{"formula": "Ba3 Ga1 Zn3", "sg": "P-1, triclinic", "case": "Sr_Ba center (7-fold site), 1 in 12", "xc": "r²SCAN", "energy of substitution [eV]": -0.04}
{"formula": "Cu8 Ti1", "sg": "I4/mmm, tetragonal", "case": "Pt_Cu center (next to 10 Cu and 2 Ti), 1 in 24", "xc": "r²SCAN-L", "remark": "doubtful: it includes the strain energy of another functional's geometry", "energy of substitution [eV]": -1.31}
{"formula": "AgNCO", "sg": "P21/m", "case": "As substituting for N, 1 in 8", "xc": "PET-OMat-S+D3(BJ) (machine-learned potential)", "energy of substitution [eV]": 1.62}
{"formula": "In1 La3 Mg2", "sg": "C2/m, monoclinic", "case": "Hg_In center, 1 in 4", "xc": "r²SCAN+SOC", "energy of substitution [eV]": 0.07}
{"formula": "Fe4 Pd5", "sg": "I4/mmm, tetragonal", "case": "Co_Fe center, 1 in 12", "xc": "r²SCAN", "remark": "doubtful: the result may have an error that comes from the set-up or the analysis", "energy of substitution [eV]": -0.25}
{"formula": "Al2 B3 N5", "sg": "Imm2, orthorhombic", "case": "Ge_B center (site 2 of 2), 1 in 15", "xc": "r²SCAN+rVV10", "energy of substitution [eV]": 4.57}
{"formula": "Mo1 N1", "sg": "P3m1, trigonal", "case": "Nb_Mo center, 1 in 18", "xc": "HSE", "energy of substitution [eV]": -2.09}
{"formula": "N5 Ti2 V1 Zr2", "sg": "R3m, rhombohedral", "case": "C_N center (next to 3 V and 3 Zr), 1 in 20", "xc": "GGA-PBEsol", "energy of substitution [eV]": 1.39}
{"formula": "Mg2CdZnSe4", "sg": "P3m1", "case": "Al substituting for Cd, 1 in 4", "xc": "r²SCAN", "energy of substitution [eV]": 0.85}
{"formula": "C1 Mo2", "sg": "P-31m, trigonal", "case": "Pb_Mo center, 1 in 18", "xc": "MACE-MPA-0 (machine-learned potential)", "energy of substitution [eV]": 3.78}
{"formula": "Mg1 Rh1 Y1", "sg": "Pnma, orthorhombic", "case": "Zn_Mg center, 1 in 8", "xc": "HSE", "energy of substitution [eV]": -0.21}
{"formula": "Ir1 P1 Zr1", "sg": "Pnma, orthorhombic", "case": "Te_P center, 1 in 8", "xc": "r²SCAN", "energy of substitution [eV]": 2.89}
{"formula": "Al3 Ga1 In4 P8", "sg": "Cm, monoclinic", "case": "Tl_Al center (site 2 of 2), 1 in 6", "xc": "SevenNet-l3i5 (machine-learned potential)", "energy of substitution [eV]": 1.74}
{"formula": "SrHfO3", "sg": "Pnma", "case": "In substituting for Hf, 1 in 8", "xc": "GGA-PBEsol", "energy of substitution [eV]": 8.00}
{"formula": "Mg4 S1 Te3", "sg": "Pmm2, orthorhombic", "case": "Cl_S center, 1 in 4", "xc": "r²SCAN+D3(BJ)-ATM", "remark": "doubtful: it includes the strain energy of another functional's geometry", "energy of substitution [eV]": 1.66}
{"formula": "M'-type LuTaO4", "case": "Sr_Lu center, 1 in 4", "xc": "GAM", "remark": "doubtful: it includes the strain energy of another functional's geometry", "energy of substitution [eV]": 3.59}
{"formula": "cubic antiperovskite Ca3GeO", "case": "Sc_Ca center, 1 in 24", "xc": "MS-PBEl", "remark": "doubtful: it includes the strain energy of another functional's geometry", "energy of substitution [eV]": 0.59}
{"formula": "Co5 Zr1", "sg": "F-43m, cubic", "case": "Cu_Co center (16-fold site), 1 in 20", "xc": "GGA-PBEsol", "energy of substitution [eV]": 0.00}
{"formula": "Co2 Ni4 Pt3", "sg": "C2/m, monoclinic", "case": "Mn_Pt center (next to 3 Co, 7 Ni and 2 Pt), 1 in 12", "xc": "r²SCAN", "energy of substitution [eV]": -0.30}
{"formula": "IrGe4", "sg": "P3121", "case": "Mg substituting for Ir, 1 in 6", "xc": "r²SCAN", "energy of substitution [eV]": 2.91}
{"formula": "C4 N1 Ti4 W1", "sg": "R-3m, rhombohedral", "case": "S_N center, 1 in 4", "xc": "GGA-PBEsol", "energy of substitution [eV]": 2.24}
{"formula": "Al5 Pd1", "sg": "I4/mcm, tetragonal", "case": "In_Pd center, 1 in 8", "xc": "GGA-PBEsol", "remark": "doubtful", "energy of substitution [eV]": 3.71}
{"formula": "NbIrNiZn", "sg": "I-4m2", "case": "Li substituting for Ni, 1 in 8", "xc": "MACE-MPA-0 (machine-learned potential)", "energy of substitution [eV]": 0.44}
{"formula": "La2Pd4InAl", "sg": "P-3m1", "case": "Cd substituting for In, 1 in 4", "xc": "HSE", "remark": "doubtful: it includes the strain energy of another functional's geometry", "energy of substitution [eV]": 0.55}
{"formula": "kotulskite (PdTe)", "sg": "P63/mmc, hexagonal", "case": "S_Te center, 1 in 16", "xc": "r²SCAN", "energy of substitution [eV]": 0.58}
{"formula": "CdZn3Se4", "sg": "Pmm2", "case": "Li substituting for Zn (site 2 of 2), 1 in 12", "xc": "PET-OMat-S (machine-learned potential)", "energy of substitution [eV]": -0.43}
{"formula": "MgTi", "sg": "P4/nmm", "case": "Zn substituting for Mg, 1 in 18", "xc": "HSE", "remark": "doubtful: it includes the strain energy of another functional's geometry", "energy of substitution [eV]": -0.28}
{"formula": "Mg2B", "sg": "C2/m", "case": "P substituting for B, 1 in 18", "xc": "PET-OMAD-S (machine-learned potential)", "energy of substitution [eV]": 0.22}
{"formula": "Ag5 Sr1", "sg": "F-43m, cubic", "case": "Y_Sr center, 1 in 4", "xc": "LAK", "remark": "doubtful: it includes the strain energy of another functional's geometry", "energy of substitution [eV]": 0.40}
{"formula": "GaB2P3", "sg": "Cm", "case": "As substituting for P (site 2 of 6), 1 in 12", "xc": "r²SCAN", "energy of substitution [eV]": 0.53}
{"formula": "johachidolite (CaAlB3O7)", "case": "Zn_Al center, 1 in 4", "xc": "GGA-PBEsol", "energy of substitution [eV]": 5.85}
{"formula": "Cr1 N4 Ti2 Zr1", "sg": "R3m, rhombohedral", "case": "P_N center (next to 3 Cr and 3 Ti), 1 in 16", "xc": "MACE-MPA-0 (machine-learned potential)", "energy of substitution [eV]": 1.83}